Relaxed structures from a DFT study of a neutral S atom on Si's site in clean Si(001)-2×1

They can include metastable forms and reference structures, such as a clean host or a free molecule. Learned potentials proposed many of the starting structures, and made any amorphous part.

A slab (H32SSi223), relaxed in r2SCAN+rVV10 with the first 64 atoms held:
256
Lattice="15.3748 0 0 0 15.3748 0 0 0 32.5" pbc="T T F"
H 1.133 1.922 6
H 2.711 1.922 6
H 4.977 1.922 6
H 6.554 1.922 6
H 8.82 1.922 6
H 10.398 1.922 6
H 12.664 1.922 6
H 14.242 1.922 6
H 1.133 5.766 6
H 2.711 5.766 6
H 4.977 5.766 6
H 6.554 5.766 6
H 8.82 5.766 6
H 10.398 5.766 6
H 12.664 5.766 6
H 14.242 5.766 6
H 1.133 9.609 6
H 2.711 9.609 6
H 4.977 9.609 6
H 6.554 9.609 6
H 8.82 9.609 6
H 10.398 9.609 6
H 12.664 9.609 6
H 14.242 9.609 6
H 1.133 13.453 6
H 2.711 13.453 6
H 4.977 13.453 6
H 6.554 13.453 6
H 8.82 13.453 6
H 10.398 13.453 6
H 12.664 13.453 6
H 14.242 13.453 6
Si 0 1.922 6.968
Si 3.844 1.922 6.968
Si 7.687 1.922 6.968
Si 11.531 1.922 6.968
Si 0 5.766 6.968
Si 3.844 5.766 6.968
Si 7.687 5.766 6.968
Si 11.531 5.766 6.968
Si 0 9.609 6.968
Si 3.844 9.609 6.968
Si 7.687 9.609 6.968
Si 11.531 9.609 6.968
Si 0 13.453 6.968
Si 3.844 13.453 6.968
Si 7.687 13.453 6.968
Si 11.531 13.453 6.968
Si 0 0 8.327
Si 3.844 0 8.327
Si 7.687 0 8.327
Si 11.531 0 8.327
Si 0 3.844 8.327
Si 3.844 3.844 8.327
Si 7.687 3.844 8.327
Si 11.531 3.844 8.327
Si 0 7.687 8.327
Si 3.844 7.687 8.327
Si 7.687 7.687 8.327
Si 11.531 7.687 8.327
Si 0 11.531 8.327
Si 3.844 11.531 8.327
Si 7.687 11.531 8.327
Si 11.531 11.531 8.327
Si 5.766 -0.001 9.688
Si 9.61 -0.001 9.68
Si 13.453 -0.001 9.688
Si 1.922 3.843 9.681
Si 5.766 3.843 9.688
Si 9.609 3.843 9.68
Si 13.453 3.843 9.688
Si 1.922 7.688 9.681
Si 5.766 7.688 9.688
Si 9.61 7.688 9.68
Si 13.453 7.688 9.688
Si 1.922 11.533 9.681
Si 5.766 11.532 9.688
Si 9.609 11.532 9.68
Si 13.453 11.532 9.688
Si 1.922 15.373 9.681
Si 1.922 1.92 11.036
Si 5.766 1.921 11.049
Si 9.609 1.921 11.035
Si 13.453 1.921 11.049
Si 1.922 5.766 11.035
Si 5.765 5.766 11.049
Si 9.609 5.766 11.034
Si 13.453 5.766 11.049
Si 1.922 9.611 11.036
Si 5.765 9.61 11.049
Si 9.609 9.61 11.035
Si 13.453 9.61 11.049
Si 1.922 13.453 11.041
Si 9.609 13.453 11.037
Si 5.766 13.453 11.05
Si 13.453 13.453 11.05
Si 0.008 1.919 12.401
Si 3.836 1.92 12.401
Si 7.696 1.919 12.4
Si 11.523 1.92 12.4
Si 0.008 5.765 12.4
Si 3.835 5.766 12.4
Si 7.696 5.766 12.399
Si 11.523 5.765 12.399
Si 0.008 9.611 12.401
Si 3.835 9.612 12.401
Si 7.696 9.611 12.4
Si 11.523 9.612 12.4
Si 0.006 13.452 12.406
Si 3.838 13.454 12.406
Si 7.695 13.453 12.403
Si 11.523 13.453 12.403
Si 0.008 0 13.765
Si 3.832 0.002 13.765
Si 7.697 0 13.763
Si 11.515 0 13.761
Si 0.017 3.842 13.757
Si 3.833 3.842 13.757
Si 7.703 3.843 13.756
Si 11.523 3.843 13.757
Si 0.011 7.689 13.757
Si 3.826 7.689 13.757
Si 7.695 7.688 13.758
Si 11.515 7.689 13.756
Si 0.012 11.529 13.765
Si 3.836 11.531 13.765
Si 7.704 11.531 13.762
Si 11.522 11.531 13.763
Si 1.92 -0.001 15.146
Si 5.766 0.001 15.102
Si 13.445 0 15.098
Si 1.925 3.842 15.144
Si 5.769 3.841 15.086
Si 9.614 3.841 15.141
Si 13.459 3.841 15.089
Si 1.918 7.689 15.144
Si 5.76 7.69 15.089
Si 9.605 7.69 15.141
Si 13.449 7.69 15.087
Si 1.924 11.532 15.146
Si 5.773 11.531 15.098
Si 9.613 11.534 15.148
Si 13.453 11.53 15.102
Si 9.606 15.372 15.148
Si 5.77 1.929 16.448
Si 13.453 1.924 16.445
Si 5.756 5.764 16.428
Si 13.463 5.767 16.428
Si 5.766 9.607 16.445
Si 13.448 9.602 16.448
Si 5.77 13.451 16.449
Si 13.448 13.454 16.449
Si 1.923 1.92 16.514
Si 9.611 1.922 16.515
Si 1.922 5.766 16.511
Si 9.609 5.766 16.505
Si 1.92 9.611 16.514
Si 9.607 9.609 16.515
Si 1.922 13.453 16.518
Si 9.609 13.453 16.523
Si 3.883 1.921 17.838
Si 7.659 1.921 17.845
Si 11.566 1.914 17.842
Si 15.338 1.919 17.837
Si 3.881 5.764 17.833
Si 7.642 5.765 17.815
Si 11.577 5.766 17.816
Si 15.338 5.767 17.834
Si 3.88 9.612 17.837
Si 7.652 9.617 17.842
Si 11.56 9.611 17.846
Si 15.335 9.611 17.838
Si 3.883 13.448 17.839
Si 7.652 13.452 17.849
Si 11.567 13.454 17.849
Si 15.335 13.458 17.839
Si 7.657 0.002 19.206
Si 11.604 0.002 19.212
Si 15.335 0.002 19.204
Si 3.877 3.844 19.194
Si 15.298 3.844 19.187
Si 7.595 3.861 19.194
Si 11.596 3.856 19.182
Si 3.92 7.687 19.187
Si 7.623 7.675 19.183
Si 11.624 7.67 19.194
Si 15.341 7.687 19.195
Si 3.883 11.529 19.203
Si 7.616 11.529 19.212
Si 11.562 11.529 19.207
Si 15.292 11.535 19.192
Si 3.925 15.371 19.192
Si 1.953 0 20.432
Si 1.892 3.845 20.434
Si 9.599 3.829 20.393
Si 1.951 7.686 20.434
Si 9.62 7.702 20.393
Si 1.891 11.531 20.431
Si 9.633 0.03 20.456
Si 9.587 11.503 20.458
Si 13.477 0.006 20.683
Si 5.732 3.836 20.674
Si 13.439 3.839 20.67
Si 5.779 7.691 20.669
Si 13.487 7.695 20.675
Si 5.741 11.524 20.682
Si 13.428 11.535 20.669
Si 5.79 15.371 20.668
S 9.611 5.765 21.61
Si 1.921 1.921 21.764
Si 9.621 1.949 21.818
Si 1.922 5.765 21.771
Si 1.923 9.61 21.764
Si 9.597 9.582 21.819
Si 1.922 13.453 21.765
Si 9.608 13.455 21.774
Si 5.765 1.912 22.071
Si 13.442 1.93 22.088
Si 5.785 5.766 22.055
Si 13.433 5.765 22.055
Si 5.775 9.601 22.086
Si 13.453 9.619 22.073
Si 5.769 13.452 22.075
Si 13.449 13.454 22.078
Si 3.732 1.813 23.308
Si 11.412 1.89 23.331
Si 0.111 2.032 23.309
Si 7.787 2.033 23.314
Si 0.095 5.659 23.314
Si 7.826 5.68 23.321
Si 11.391 5.85 23.319
Si 3.748 5.872 23.314
Si 3.733 9.498 23.309
Si 11.431 9.499 23.315
Si 7.805 9.641 23.33
Si 0.112 9.718 23.308
Si 0.111 13.346 23.309
Si 7.8 13.351 23.308
Si 3.734 13.559 23.309
Si 11.416 13.557 23.309
Si 0.992 0.001 24.044
Si 8.666 0.01 24.045
Si 2.86 3.845 24.046
Si 0.984 7.686 24.045
Si 2.854 11.53 24.046
Si 10.548 11.522 24.041
Si 10.645 3.879 24.3
Si 8.572 7.652 24.299
Si 10.882 0.023 24.702
Si 8.309 3.884 24.711
Si 10.907 7.646 24.709
Si 8.333 11.509 24.699
Si 3.214 0 24.765
Si 0.636 3.845 24.764
Si 3.207 7.686 24.764
Si 0.632 11.531 24.766

A slab (H32SSi223), relaxed in r2SCAN+rVV10 with the first 64 atoms held:
256
Lattice="15.3748 0 0 0 15.3748 0 0 0 32.5" pbc="T T F"
H 1.133 1.922 6
H 2.711 1.922 6
H 4.977 1.922 6
H 6.554 1.922 6
H 8.82 1.922 6
H 10.398 1.922 6
H 12.664 1.922 6
H 14.242 1.922 6
H 1.133 5.766 6
H 2.711 5.766 6
H 4.977 5.766 6
H 6.554 5.766 6
H 8.82 5.766 6
H 10.398 5.766 6
H 12.664 5.766 6
H 14.242 5.766 6
H 1.133 9.609 6
H 2.711 9.609 6
H 4.977 9.609 6
H 6.554 9.609 6
H 8.82 9.609 6
H 10.398 9.609 6
H 12.664 9.609 6
H 14.242 9.609 6
H 1.133 13.453 6
H 2.711 13.453 6
H 4.977 13.453 6
H 6.554 13.453 6
H 8.82 13.453 6
H 10.398 13.453 6
H 12.664 13.453 6
H 14.242 13.453 6
Si 0 1.922 6.968
Si 3.844 1.922 6.968
Si 7.687 1.922 6.968
Si 11.531 1.922 6.968
Si 0 5.766 6.968
Si 3.844 5.766 6.968
Si 7.687 5.766 6.968
Si 11.531 5.766 6.968
Si 0 9.609 6.968
Si 3.844 9.609 6.968
Si 7.687 9.609 6.968
Si 11.531 9.609 6.968
Si 0 13.453 6.968
Si 3.844 13.453 6.968
Si 7.687 13.453 6.968
Si 11.531 13.453 6.968
Si 0 0 8.327
Si 3.844 0 8.327
Si 7.687 0 8.327
Si 11.531 0 8.327
Si 0 3.844 8.327
Si 3.844 3.844 8.327
Si 7.687 3.844 8.327
Si 11.531 3.844 8.327
Si 0 7.687 8.327
Si 3.844 7.687 8.327
Si 7.687 7.687 8.327
Si 11.531 7.687 8.327
Si 0 11.531 8.327
Si 3.844 11.531 8.327
Si 7.687 11.531 8.327
Si 11.531 11.531 8.327
Si 1.921 0 9.68
Si 5.765 0 9.688
Si 9.61 0 9.68
Si 13.453 0 9.692
Si 1.922 3.843 9.68
Si 5.766 3.843 9.687
Si 9.61 3.844 9.68
Si 13.453 3.844 9.689
Si 1.921 7.687 9.68
Si 5.765 7.687 9.687
Si 9.609 7.687 9.68
Si 13.453 7.687 9.689
Si 1.922 11.531 9.68
Si 5.766 11.532 9.687
Si 9.61 11.531 9.68
Si 13.453 11.531 9.689
Si 1.92 1.922 11.035
Si 5.765 1.922 11.049
Si 9.611 1.922 11.035
Si 1.92 5.766 11.035
Si 5.765 5.765 11.048
Si 9.611 5.765 11.035
Si 1.92 9.609 11.035
Si 5.765 9.609 11.048
Si 9.611 9.609 11.035
Si 1.92 13.453 11.035
Si 5.765 13.453 11.049
Si 9.611 13.452 11.035
Si 13.453 1.925 11.053
Si 13.453 5.766 11.051
Si 13.453 9.609 11.051
Si 13.453 13.45 11.053
Si 0.009 1.924 12.405
Si 3.834 1.92 12.399
Si 7.697 1.921 12.399
Si 11.522 1.924 12.405
Si 0.008 5.765 12.403
Si 3.835 5.765 12.398
Si 7.696 5.764 12.398
Si 11.523 5.766 12.403
Si 0.009 9.609 12.403
Si 3.835 9.611 12.398
Si 7.696 9.611 12.398
Si 11.523 9.609 12.403
Si 0.009 13.45 12.406
Si 3.834 13.455 12.399
Si 7.697 13.454 12.399
Si 11.522 13.451 12.405
Si 0.013 0 13.761
Si 3.832 0 13.759
Si 7.704 0 13.758
Si 11.522 0 13.76
Si 0.011 3.848 13.767
Si 3.825 3.843 13.756
Si 7.7 3.843 13.757
Si 11.516 3.848 13.766
Si 0.014 7.687 13.762
Si 3.832 7.688 13.755
Si 7.706 7.687 13.753
Si 11.523 7.688 13.762
Si 0.011 11.527 13.767
Si 3.825 11.532 13.756
Si 7.7 11.532 13.757
Si 11.516 11.527 13.766
Si 1.923 0 15.143
Si 5.769 0 15.087
Si 9.613 0 15.143
Si 13.455 0 15.094
Si 5.761 3.833 15.082
Si 13.45 3.844 15.099
Si 1.928 7.688 15.146
Si 5.77 7.687 15.081
Si 9.61 7.687 15.145
Si 13.457 7.687 15.098
Si 5.761 11.542 15.082
Si 13.45 11.531 15.099
Si 1.924 3.845 15.153
Si 9.602 3.843 15.151
Si 1.924 11.53 15.153
Si 9.602 11.531 15.151
Si 5.764 1.918 16.438
Si 13.45 1.92 16.444
Si 5.765 5.76 16.419
Si 13.455 5.767 16.447
Si 5.766 9.614 16.418
Si 13.455 9.608 16.446
Si 5.764 13.456 16.439
Si 13.451 13.455 16.445
Si 1.916 1.92 16.517
Si 9.611 1.919 16.517
Si 1.919 5.775 16.525
Si 9.615 5.773 16.522
Si 1.92 9.6 16.525
Si 9.615 9.602 16.521
Si 1.916 13.456 16.517
Si 9.611 13.455 16.517
Si 3.88 1.912 17.83
Si 7.648 1.913 17.831
Si 11.569 1.918 17.841
Si 15.332 1.918 17.84
Si 3.904 5.739 17.834
Si 7.63 5.734 17.829
Si 11.572 5.76 17.845
Si 15.337 5.765 17.849
Si 3.905 9.636 17.834
Si 7.63 9.641 17.828
Si 11.572 9.614 17.845
Si 15.338 9.611 17.848
Si 3.879 13.463 17.83
Si 7.648 13.462 17.831
Si 11.568 13.456 17.842
Si 15.332 13.458 17.841
Si 3.838 7.687 19.145
Si 7.677 7.688 19.13
Si 3.87 0 19.201
Si 7.613 0 19.2
Si 11.564 0 19.204
Si 15.297 0.001 19.205
Si 3.904 3.826 19.197
Si 7.663 3.826 19.199
Si 11.604 3.838 19.203
Si 15.332 3.838 19.198
Si 11.571 7.687 19.19
Si 15.321 7.688 19.204
Si 3.903 11.549 19.197
Si 7.662 11.549 19.199
Si 11.604 11.536 19.203
Si 15.333 11.537 19.198
Si 9.583 -0.001 20.447
Si 1.934 3.83 20.442
Si 1.934 11.542 20.443
Si 1.893 -0.001 20.452
Si 9.634 3.833 20.453
Si 1.918 7.688 20.491
Si 9.593 7.687 20.466
Si 9.634 11.538 20.453
Si 5.789 3.831 20.641
S 5.755 7.688 20.623
Si 5.788 11.545 20.641
Si 5.735 0 20.659
Si 13.424 -0.001 20.677
Si 13.475 3.84 20.674
Si 13.435 7.687 20.68
Si 13.475 11.534 20.674
Si 1.914 1.918 21.78
Si 9.596 1.914 21.783
Si 1.923 5.74 21.776
Si 9.618 5.755 21.771
Si 1.922 9.634 21.78
Si 9.617 9.617 21.773
Si 1.913 13.454 21.779
Si 9.594 13.458 21.781
Si 5.755 1.918 22.08
Si 13.446 1.921 22.077
Si 5.775 5.686 22.122
Si 13.454 5.762 22.071
Si 13.453 9.613 22.072
Si 5.777 9.689 22.123
Si 5.753 13.457 22.08
Si 13.446 13.452 22.077
Si 0.105 1.823 23.312
Si 7.783 1.811 23.31
Si 3.724 2.024 23.304
Si 11.41 2.023 23.312
Si 3.722 5.669 23.301
Si 11.421 5.674 23.308
Si 0.115 5.845 23.304
Si 7.821 5.902 23.297
Si 0.112 9.53 23.307
Si 7.821 9.469 23.299
Si 3.721 9.705 23.303
Si 11.421 9.705 23.31
Si 3.723 13.349 23.307
Si 11.409 13.356 23.308
Si 0.105 13.551 23.312
Si 7.782 13.561 23.309
Si 2.849 -0.001 24.031
Si 10.527 0.002 24.033
Si 0.995 3.835 24.047
Si 8.637 3.844 24.022
Si 10.536 7.689 24.038
Si 8.634 11.527 24.023
Si 2.889 7.687 24.067
Si 0.993 11.538 24.051
Si 0.634 -0.001 24.741
Si 10.858 3.855 24.733
Si 0.66 7.686 24.708
Si 10.856 11.525 24.731
Si 3.231 3.835 24.768
Si 8.315 7.685 24.796
Si 3.23 11.537 24.771
Si 8.309 15.373 24.763

A slab (H32SSi223), relaxed in r2SCAN+rVV10 with the first 64 atoms held:
256
Lattice="15.3748 0 0 0 15.3748 0 0 0 32.5" pbc="T T F"
H 1.133 1.922 6
H 2.711 1.922 6
H 4.977 1.922 6
H 6.554 1.922 6
H 8.82 1.922 6
H 10.398 1.922 6
H 12.664 1.922 6
H 14.242 1.922 6
H 1.133 5.766 6
H 2.711 5.766 6
H 4.977 5.766 6
H 6.554 5.766 6
H 8.82 5.766 6
H 10.398 5.766 6
H 12.664 5.766 6
H 14.242 5.766 6
H 1.133 9.609 6
H 2.711 9.609 6
H 4.977 9.609 6
H 6.554 9.609 6
H 8.82 9.609 6
H 10.398 9.609 6
H 12.664 9.609 6
H 14.242 9.609 6
H 1.133 13.453 6
H 2.711 13.453 6
H 4.977 13.453 6
H 6.554 13.453 6
H 8.82 13.453 6
H 10.398 13.453 6
H 12.664 13.453 6
H 14.242 13.453 6
Si 0 1.922 6.968
Si 3.844 1.922 6.968
Si 7.687 1.922 6.968
Si 11.531 1.922 6.968
Si 0 5.766 6.968
Si 3.844 5.766 6.968
Si 7.687 5.766 6.968
Si 11.531 5.766 6.968
Si 0 9.609 6.968
Si 3.844 9.609 6.968
Si 7.687 9.609 6.968
Si 11.531 9.609 6.968
Si 0 13.453 6.968
Si 3.844 13.453 6.968
Si 7.687 13.453 6.968
Si 11.531 13.453 6.968
Si 0 0 8.327
Si 3.844 0 8.327
Si 7.687 0 8.327
Si 11.531 0 8.327
Si 0 3.844 8.327
Si 3.844 3.844 8.327
Si 7.687 3.844 8.327
Si 11.531 3.844 8.327
Si 0 7.687 8.327
Si 3.844 7.687 8.327
Si 7.687 7.687 8.327
Si 11.531 7.687 8.327
Si 0 11.531 8.327
Si 3.844 11.531 8.327
Si 7.687 11.531 8.327
Si 11.531 11.531 8.327
Si 1.921 0 9.68
Si 5.766 0 9.688
Si 9.61 0 9.68
Si 13.453 0 9.691
Si 1.921 3.844 9.68
Si 5.766 3.843 9.687
Si 9.609 3.843 9.68
Si 13.453 3.844 9.688
Si 1.922 7.687 9.68
Si 5.766 7.687 9.687
Si 9.61 7.687 9.68
Si 13.453 7.687 9.689
Si 1.921 11.531 9.68
Si 5.766 11.532 9.687
Si 9.609 11.531 9.68
Si 13.453 11.531 9.688
Si 1.92 1.922 11.035
Si 5.766 1.922 11.05
Si 9.611 1.922 11.035
Si 1.92 5.766 11.035
Si 5.766 5.765 11.048
Si 9.611 5.766 11.035
Si 1.92 9.609 11.035
Si 5.766 9.609 11.048
Si 9.611 9.609 11.035
Si 1.92 13.453 11.035
Si 5.766 13.453 11.05
Si 9.611 13.453 11.035
Si 13.453 1.924 11.053
Si 13.453 5.766 11.051
Si 13.453 9.609 11.05
Si 13.453 13.45 11.053
Si 0.009 1.924 12.405
Si 3.834 1.921 12.399
Si 7.698 1.92 12.399
Si 11.522 1.924 12.405
Si 0.008 5.766 12.403
Si 3.834 5.764 12.398
Si 7.697 5.764 12.398
Si 11.523 5.766 12.403
Si 0.008 9.609 12.403
Si 3.834 9.611 12.398
Si 7.697 9.61 12.398
Si 11.523 9.609 12.403
Si 0.009 13.451 12.405
Si 3.834 13.454 12.399
Si 7.698 13.454 12.399
Si 11.522 13.451 12.405
Si 0.009 0 13.76
Si 3.826 0 13.758
Si 7.7 0 13.759
Si 11.519 0 13.76
Si 0.015 3.847 13.766
Si 3.831 3.843 13.757
Si 7.707 3.842 13.756
Si 11.521 3.848 13.767
Si 0.007 7.687 13.762
Si 3.825 7.688 13.754
Si 7.7 7.687 13.755
Si 11.518 7.688 13.762
Si 0.014 11.527 13.766
Si 3.83 11.532 13.757
Si 7.707 11.531 13.756
Si 11.521 11.527 13.767
Si 1.917 0 15.143
Si 5.762 0 15.086
Si 9.61 0 15.144
Si 13.451 0 15.095
Si 5.77 3.832 15.081
Si 13.456 3.844 15.1
Si 1.919 7.688 15.145
Si 5.761 7.688 15.079
Si 9.605 7.687 15.146
Si 13.449 7.688 15.099
Si 5.77 11.542 15.081
Si 13.456 11.531 15.1
Si 1.928 3.844 15.151
Si 9.608 3.844 15.153
Si 1.928 11.531 15.151
Si 9.609 11.529 15.153
Si 5.767 1.918 16.438
Si 13.455 1.92 16.446
Si 5.765 5.761 16.416
Si 13.451 5.767 16.447
Si 5.765 9.614 16.417
Si 13.45 9.608 16.448
Si 5.767 13.456 16.437
Si 13.455 13.455 16.445
Si 1.917 1.92 16.517
Si 9.617 1.919 16.517
Si 1.914 5.773 16.522
Si 9.614 5.774 16.525
Si 1.914 9.602 16.522
Si 9.614 9.599 16.525
Si 1.917 13.455 16.517
Si 9.617 13.455 16.517
Si 3.882 1.912 17.828
Si 7.653 1.911 17.827
Si 11.575 1.917 17.843
Si 15.336 1.92 17.844
Si 3.901 5.734 17.826
Si 7.627 5.738 17.831
Si 15.333 5.761 17.848
Si 3.9 9.641 17.826
Si 7.627 9.636 17.831
Si 15.333 9.614 17.848
Si 3.882 13.462 17.828
Si 7.652 13.461 17.828
Si 11.575 13.457 17.843
Si 15.336 13.457 17.844
Si 11.57 5.763 17.851
Si 11.57 9.61 17.852
Si 3.852 7.687 19.127
Si 7.695 7.687 19.14
Si 3.916 0 19.196
Si 7.662 -0.001 19.196
Si 11.611 0 19.209
Si 15.339 0.001 19.207
Si 3.868 3.826 19.195
Si 7.63 3.826 19.193
Si 11.577 3.838 19.202
Si 15.3 3.839 19.207
Si 11.588 7.686 19.207
Si 15.333 7.688 19.194
Si 3.866 11.548 19.195
Si 7.629 11.548 19.195
Si 11.576 11.537 19.202
Si 15.299 11.537 19.206
Si 1.947 0 20.446
Si 9.597 3.833 20.441
Si 9.597 11.545 20.443
Si 9.637 0.001 20.451
Si 1.898 3.837 20.452
Si 1.938 7.689 20.466
Si 9.613 7.687 20.488
Si 1.897 11.542 20.452
Si 5.744 3.829 20.633
S 5.776 7.689 20.615
Si 5.741 11.543 20.635
Si 13.482 0.002 20.685
Si 13.431 3.841 20.683
Si 13.472 7.687 20.688
Si 13.43 11.536 20.681
Si 5.796 15.372 20.651
Si 1.938 1.916 21.78
Si 9.613 1.921 21.778
Si 9.607 5.742 21.776
Si 1.917 5.758 21.772
Si 1.914 9.621 21.771
Si 9.607 9.634 21.774
Si 1.937 13.461 21.782
Si 9.616 13.457 21.779
Si 5.779 1.917 22.069
Si 13.46 1.923 22.088
Si 5.756 5.685 22.111
Si 13.453 5.762 22.083
Si 13.452 9.613 22.079
Si 5.754 9.688 22.114
Si 5.775 13.455 22.071
Si 13.46 13.454 22.086
Si 3.754 1.809 23.302
Si 11.417 1.824 23.312
Si 0.13 2.019 23.312
Si 7.802 2.029 23.304
Si 0.119 5.668 23.314
Si 7.806 5.667 23.297
Si 11.411 5.847 23.308
Si 3.717 5.908 23.294
Si 3.712 9.474 23.294
Si 11.411 9.527 23.306
Si 0.115 9.704 23.312
Si 7.805 9.707 23.296
Si 7.803 13.35 23.3
Si 0.126 13.351 23.314
Si 3.751 13.565 23.306
Si 11.422 13.554 23.316
Si 8.666 0.002 24.03
Si 2.919 3.846 24.02
Si 10.524 3.838 24.048
Si 1.003 7.687 24.038
Si 2.901 11.531 24.021
Si 10.531 11.54 24.047
Si 1.014 15.371 24.033
Si 8.628 7.687 24.065
Si 10.88 0.003 24.742
Si 0.701 3.85 24.732
Si 10.856 7.688 24.71
Si 0.681 11.522 24.741
Si 3.233 0.001 24.763
Si 8.286 3.839 24.773
Si 3.225 7.691 24.794
Si 8.294 11.539 24.764
